Computed values

DFT-LDA gives a (10-11) slab of 2H-Ge (14.0 Å film, hydrogen-capped) (remark: doubtful: it includes the strain energy of another functional's geometry) a surface energy γ relative to the bulk crystal and gas-phase H2 of 0.208 J m-2. r2SCAN+rVV10 predicts that the (001) surface of diamond cubic Si [Fd-3m] (4.1 Å film, hydrogen-capped) (remark: doubtful: it includes the strain energy of another functional's geometry) has a surface energy γ relative to the bulk crystal and gas-phase H2 of 0.592 J m-2. GGA-PBE predicts that a (1 1 0) slab of zinc-blende Sn0.5Ge0.5 (8.8 Å film, hydrogen-capped) has a surface energy γ relative to the bulk crystal and gas-phase H2 of 0.392 J m-2. r²SCAN predicts that a (1 1 0) slab of beta-SiC (6.2 Å film, hydrogen-capped) (remark: doubtful: it includes the strain energy of another functional's geometry) has a surface energy γ relative to the bulk crystal and gas-phase H2 of -0.067 J m-2.